| compound | case | theory | remark | result |
|---|---|---|---|---|
| clean W(100) surface | one impact of a neutral 15 eV He atom, incident along the normal, on a line that passes 0.46 Å from W at the top and 1.80 Å from W 1.5 Å below the top, slab at 0 K, depths below the host's highest atom, negative above it | r2SCAN molecular dynamics | one trajectory, not a mean | kinetic energy of the slab (at 74.6 fs) 0.29 eV |
| Si(100)-(2×1):Cl with one Cl per dimer Si atom | one impact of a neutral 15 eV Ar atom, incident along the normal, aimed at a point 0.1 Å from the highest atom, which is Cl, on a line that passes 0.10 Å from Cl 1.9 Å above the top and 0.67 Å from Si at the top, slab at 0 K, depths below the host's highest atom, negative above it | r2SCAN molecular dynamics | one trajectory, not a mean | kinetic energy of the slab (at 1.3 fs) 0.00 eV; kinetic energy of the slab (at 8.9 fs) 0.00 eV; kinetic energy of the slab (at 16.6 fs) 0.02 eV; kinetic energy of the slab (at 25.1 fs) 0.91 eV; kinetic energy of the slab (at 29.6 fs) 3.31 eV; kinetic energy of the slab (at 62.1 fs) 9.75 eV |
| clean Pt(111) surface | one impact of a neutral 4 eV Xe atom, incident at 45° from the normal, on a line that passes 0.44 Å from Pt at the top and 1.89 Å from Pt at the top, slab at 0 K, depths below the host's highest atom, negative above it | r2SCAN molecular dynamics | one trajectory, not a mean | kinetic energy of the slab (at 431.4 fs) 0.50 eV |